First-principles data

We ran r2SCAN meta-GGA on CaF$_{6}$HgNa (P4$_{2}$nm) and found that its net magnetization is 0.00 μB/atom.
When CrIrRhV (Pmmm) is calculated with r2SCAN meta-GGA, the 5d-projected electron count per Ir site in the occupied bands is 7.9 and the E$_{F}$-referenced center of mass of the occupied Ir 5d partial DOS is -3.52 eV.